DFT results

| Formula | System | Method | Remark | γ [J/m^2] |
|---|---|---|---|---|
| (110) surface of zinc blende (F-43m) GaN | unpassivated, minimum-energy termination among those tried | r2SCAN+rVV10 | not checked against measurements | 2.26 |